Within r2SCAN, Co₀.₇₅Hf₀.₁₄B₀.₁₁ amorphous alloy (remark: a learned potential made the glass) is found to have a mass density (ρ) of 10.1 g/cc.
amorphous silicon-carbon-nitrogen (59 at.% Si, 5 at.% C and 36 at.% N, 2.618 g/cc) was studied in r²SCAN+rVV10 (remark: a learned potential made the glass), where its pressure (p) equals -3.8 GPa.
a-Si₀.₄₉Al₀.₁₇B₀.₁₇Ca₀.₁₇O₁.₆₆ was studied in r²SCAN+rVV10 (remark: a learned potential made the glass), where its specific heat capacity in the harmonic approximation at 500 K equals 0.983 J/(g K) and its specific heat capacity in the harmonic approximation at 600 K equals 1.04 J/(g K).
Ti_Sn in amorphous tin-oxygen (33.3 at.% Sn and 66.7 at.% O) was studied in HSE06 (remark: this method missed its lab check; a learned potential made the glass), where its σ of the vertical level E − EV over sites, q = +1 → 0 equals 0.43 eV.
a-Si₀.₅₆B₀.₃₈Ca₀.₀₆O₁.₇₅ was studied in r²SCAN+rVV10 (remark: a learned potential made the glass; the cells have voids), where its optical relative permittivity ε_opt equals 2.19 and its zero-frequency dielectric constant equals 4.02.
amorphous aluminum-nitrogen (50 at.% Al and 50 at.% N) was studied in r²SCAN+rVV10 (remark: a learned potential made the glass; this method failed its lab check; its conductivities tend to be low), where its Allen-Feldman thermal conductivity at 300 K equals 1.67 W/mK and its coefficient of thermal diffusivity at 300 K equals 0.716 mm²/s.
amorphous Al78Si17Sr5 oxide was studied in r²SCAN+rVV10 (remark: a learned potential made the glass; this method failed its lab check; its conductivities tend to be low), where its 100 K thermal conductivity by the Allen-Feldman (AF) method equals 0.497 W/mK, its 150 K thermal conductivity by the Allen-Feldman (AF) method equals 0.769 W/mK, its 200 K thermal conductivity by the Allen-Feldman (AF) method equals 0.976 W/mK, its 250 K thermal conductivity by the Allen-Feldman (AF) method equals 1.13 W/mK, its 400 K thermal conductivity by the Allen-Feldman (AF) method equals 1.38 W/mK and its 500 K thermal conductivity by the Allen-Feldman (AF) method equals 1.47 W/mK.
Cr_Mg in amorphous calcium-magnesium-silicon-oxygen (10 at.% Ca, 10 at.% Mg, 20 at.% Si and 60 at.% O) (mean over sites) was studied in HSE06 (remark: this method failed its lab check; a learned potential made the glass; HSE06 spreads holes too much in silica), where its (+2/+1) CTL above the VBM equals 0.73 eV, its (+2/+1) CTL below the CBM equals 5.01 eV, its (+1/0) CTL above the VBM equals 2.85 eV, its (+1/0) CTL below the CBM equals 2.89 eV, its (0/-1) CTL above the VBM equals 5.22 eV and its (0/-1) CTL below the CBM equals 0.51 eV.